{"compound": "L12 Rh3Ti", "method": "r2SCAN+SOC", "density of states N(E) averaged over approximately E_F ± 0.4 eV [states/eV per atom]": 0.836}